alpha-quartz SiO<sub>2</sub> [#154], point defect B<sub>i</sub>, net spin 0 μB at charge +3 and 1 μB at charge +2 | hybrid DFT (HSE06) (remark: one charge is never the lowest (negative U); an unsure charge correction; such values missed their lab check) | relaxation energy (charge +3, from the geometry of charge +2): 3.56 eV
Si, Ge<sub>Si</sub>–S<sub>Si</sub>, net spin 0 μB at charge +2 and 1 μB at charge +1 | DD-r²SCAN (remark: such values missed their lab check) | relaxation energy (charge +2, from the geometry of charge +1): 0.17 eV | Huang Rhys factor (charge +2, from the geometry of charge +1): 8.3 | effective phonon energy (charge +2, along the +2/+1 configuration coordinate): 20 meV | relaxation energy (charge +1, from the geometry of charge +2): 0.09 eV | Huang Rhys factor (charge +1, from the geometry of charge +2): 5.0 | effective phonon energy (charge +1, along the +2/+1 configuration coordinate): 17 meV
α-Al<sub>2</sub>O<sub>3</sub>, point defect Cl<sub>O</sub>, net spin 1 μB at charge 0 and 0 μB at charge -1 | hybrid DFT (HSE06) (remark: one charge is never the lowest (negative U); from an extrapolated curve; such values missed their lab check) | relaxation energy (charge -1, from the geometry of charge 0): 1.59 eV | Huang Rhys factor (charge -1, from the geometry of charge 0): 24
wurtzite AlN [P63mc], Ga on Al's site next to a vacancy of N, net spin 0 μB at charge +3 and 1 μB at charge +2 | DFT (r2SCAN) (remark: such values missed their lab check) | relaxation energy (charge +3, from the geometry of charge +2): 0.98 eV | Huang Rhys factor (charge +3, from the geometry of charge +2): 29 | effective phonon energy (charge +3, along the +3/+2 configuration coordinate): 28 meV | relaxation energy (charge +2, from the geometry of charge +3): 1.13 eV | Huang Rhys factor (charge +2, from the geometry of charge +3): 32 | effective phonon energy (charge +2, along the +3/+2 configuration coordinate): 31 meV
cubic In<sub>2</sub>O<sub>3</sub>, point defect Pd<sub>In</sub>, on the In site with 6 O neighbours at a mean 2.18 Å, net spin 0 μB at charge +1 and 1 μB at charge 0 | DD-r²SCAN (remark: such values missed their lab check) | relaxation energy (charge +1, from the geometry of charge 0): 1.26 eV | Huang Rhys factor (charge +1, from the geometry of charge 0): 25 | effective phonon energy (charge +1, along the +1/0 configuration coordinate): 48 meV | relaxation energy (charge 0, from the geometry of charge +1): 1.27 eV | Huang Rhys factor (charge 0, from the geometry of charge +1): 30 | effective phonon energy (charge 0, along the +1/0 configuration coordinate): 39 meV
monoclinic HfO<sub>2</sub>, Lu<sub>Hf</sub>–Lu<sub>Hf</sub>, net spin 1 μB at charge -1 and 0 μB at charge -2, in a metastable form at charge -2 | DD-r²SCAN (remark: one charge is never the lowest (negative U); the pair isn't bound at some charges; from an extrapolated curve; such values missed their lab check) | relaxation energy (charge -1, from the geometry of charge -2): 1.17 eV | Huang Rhys factor (charge -1, from the geometry of charge -2): 38
ceria (CeO<sub>2</sub>), point defect V<sub>O</sub>, net spin 0 μB at charge +2 and 1 μB at charge +1 | HISS (remark: such values missed their lab check) | relaxation energy (charge +2, from the geometry of charge +1): 1.00 eV | Huang Rhys factor (charge +2, from the geometry of charge +1): 17 | effective phonon energy (charge +2, along the +2/+1 configuration coordinate): 58 meV | relaxation energy (charge +1, from the geometry of charge +2): 0.98 eV | Huang Rhys factor (charge +1, from the geometry of charge +2): 18 | effective phonon energy (charge +1, along the +2/+1 configuration coordinate): 54 meV
ordered Hf<sub>0.5</sub>Zr<sub>0.5</sub>O<sub>2</sub> [#7], point defect Ti<sub>Hf</sub>, net spin 0 μB at charge 0 and 1 μB at charge -1 | DD-r²SCAN (remark: such values missed their lab check) | relaxation energy (charge 0, from the geometry of charge -1): 1.10 eV | Huang Rhys factor (charge 0, from the geometry of charge -1): 21 | effective phonon energy (charge 0, along the 0/-1 configuration coordinate): 46 meV | relaxation energy (charge -1, from the geometry of charge 0): 1.16 eV | Huang Rhys factor (charge -1, from the geometry of charge 0): 24 | effective phonon energy (charge -1, along the 0/-1 configuration coordinate): 42 meV
4H-SiC [#186], defect pair of a vanadium-on-silicon substitution and a hydrogen interstitial, on the hexagonal site of Si, net spin 2 μB at charge 0 and 1 μB at charge -1, in a metastable form at charge 0 | DFT (r2SCAN) (remark: a lower electronic state was found; such values missed their lab check) | relaxation energy (charge 0, from the geometry of charge -1): 1.34 eV
GaN, Ca<sub>Ga</sub>–Mn<sub>Ga</sub>, net spin 4 μB at charge -1 and 5 μB at charge -2 | HISS (remark: the pair isn't bound at some charges; such values missed their lab check) | relaxation energy (charge -1, from the geometry of charge -2): 0.76 eV | Huang Rhys factor (charge -1, from the geometry of charge -2): 13 | effective phonon energy (charge -1, along the -1/-2 configuration coordinate): 53 meV | relaxation energy (charge -2, from the geometry of charge -1): 0.85 eV | Huang Rhys factor (charge -2, from the geometry of charge -1): 16 | effective phonon energy (charge -2, along the -1/-2 configuration coordinate): 50 meV
β-Ga<sub>2</sub>O<sub>3</sub>, point defect P<sub>O</sub>, on the O site with 4 Ga neighbours at a mean 2.01 Å, net spin 0 μB at charge +5 and 1 μB at charge +4 | DD-r²SCAN (remark: it has rearranged away from the named sites; the same atoms are lower as another defect; one charge is never the lowest (negative U); an unsure charge correction; from an extrapolated curve; such values missed their lab check) | relaxation energy (charge +4, from the geometry of charge +5): 2.06 eV | Huang Rhys factor (charge +4, from the geometry of charge +5): 52
ZnO, Mg<sub>Zn</sub>–V<sub>O</sub>, net spin 0 μB at charge +2 and 1 μB at charge +1 | hybrid DFT (HSE06) (remark: one charge is never the lowest (negative U); the pair isn't bound at some charges; from an extrapolated curve; such values missed their lab check) | relaxation energy (charge +1, from the geometry of charge +2): 1.03 eV | Huang Rhys factor (charge +1, from the geometry of charge +2): 54
InGaZnO<sub>4</sub> [#10], Si<sub>Ga</sub>–Zn<sub>Ga</sub>, with its cations ordered, net spin 1 μB at charge +1 and 0 μB at charge 0 | hybrid DFT (HSE06) (remark: from an extrapolated curve; such values missed their lab check) | relaxation energy (charge +1, from the geometry of charge 0): 0.66 eV | Huang Rhys factor (charge +1, from the geometry of charge 0): 20
beta-Si3N4 [P63/m], Mg on Si's site next to Ti on Si's site, net spin 0 μB at charge 0 and 1 μB at charge -1, in a metastable form at charge -1 | DFT (r2SCAN) (remark: the spin is unsure; from an extrapolated curve; such values missed their lab check) | relaxation energy (charge 0, from the geometry of charge -1): 4.51 eV
monoclinic ZrO<sub>2</sub>, point defect Tc<sub>Zr</sub>, net spin 1 μB at charge -2 and 2 μB at charge -3 | DFT (r2SCAN) (remark: the spin is unsure; a lower electronic state was found; one charge is never the lowest (negative U); one charge would lose its carrier to a band; from an extrapolated curve; such values missed their lab check) | relaxation energy (charge -3, from the geometry of charge -2): 1.97 eV
anatase TiO<sub>2</sub>, point defect Mn<sub>Ti</sub>, net spin 3 μB at charge 0 and 4 μB at charge -1 | DFT (r2SCAN) (remark: from an extrapolated curve; such values missed their lab check) | relaxation energy (charge -1, from the geometry of charge 0): 0.82 eV | Huang Rhys factor (charge -1, from the geometry of charge 0): 14